DFT results

Compound & Space group & Functional & Result \\
\hline
Ba3Sn2Sb4 & C2/c & r2SCAN+rVV10 & Sb 5s-band center vs. VBM (occupied states) -8.53 eV; number of electrons in occupied 5p states per Sb atom 4.3; Sb 5p-band center vs. VBM (occupied states) -1.57 eV \\
CoPO$_4$ & No. 14 & r2SCAN+U shifted to the HSE06 gap & n at 589 nm along the indicatrix axis 8° from the crystallographic c axis 1.84; b-axis refractive index at 589 nm 1.88; 589 nm index of refraction with vibration direction approximately normal to (100) 1.98 \\